Simulation summary

| Compound | Space group | Case | experiment | Method | Remark | Result |
|---|---|---|---|---|---|---|
| Cs₃SeO₄H | P4̄3m, No. 215 | - | - | AM05 | - | V/N 25.9 A^3/atom |
| TiTaMo2 | Pmmm | - | - | DFT (LDA) | - | calculated bandgap energy 0.00 eV |
| wolframite-type MoNiO₄ | - | -1% isotropic strain within the (010) plane | - | HSE12s | not the ground state | magnetization M 0.33 μ_B/atom |
| InNbTi | I4mm, No. 107 | - | - | HSE03 | - | calculated bandgap energy 0.00 eV |
| AlCuAg | Fmmm, No. 69 | - | - | DFT-PBEsol | - | lowest zone-center optical phonon frequency (negative if imaginary) 49.52 1/cm |
| Mo₄VNb | Cmmm, No. 65 | - | - | WC+SOC | - | electronic DOS in a window of about ±0.2 eV centered on the Fermi energy 0.514 states/eV per atom |
| chalcopyrite SnZnAs₂ | - | uniaxially strained by -1.6% along [001] | - | PET-OMat-S+D3(BJ) (machine-learned potential) | - | lowest zone-center optical phonon frequency (negative if imaginary) 50.47 1/cm |
| SnNi₆As | P4/mmm, No. 123 | - | - | PET-OMat-S (machine-learned potential) | - | B0 173 GPa |
| hcp Ba | - | relaxed from Cmcm | Ba (A2, Im-3m): Young's modulus 12.8 GPa (298 K); Ba (Im-3m): shear modulus 4.86 GPa | DFT-PBEsol | - | electronic DOS in a window of about ±0.2 eV centered on the Fermi energy 1.549 states/eV per atom; G_Hill 4.15 GPa; VRH Young's modulus 10.70 GPa; ΔE vs. BCC 13.48 meV/atom |
| GaYAg₂Se₄ | I4̄, No. 82 | - | - | DFT-PBEsol | - | heat of formation -0.69 eV/atom |
| Ca₂SrBaO₂Se₂ | P3m1, No. 156 | - | - | DFT-r2SCAN | - | hole effective mass (harmonic mean over directions) 1.400 m₀ |
| AgYBaS₂Se | Cmcm, No. 63 | - | - | DFT-r2SCAN | - | V/N 25.7 A^3/atom |